Crystal & Symmetry & Functional & Lowest optical phonon frequency at Γ (imaginary shown as negative) [cm-1] \\
\hline
In$_3$AlN$_3$P & P3m1, #156 & MACE-MPA-0 (machine-learned potential) & 43.05 \\
RbBa$_2$SbO & P4/mmm, #123 & GGA-PBEsol & -62.66 \\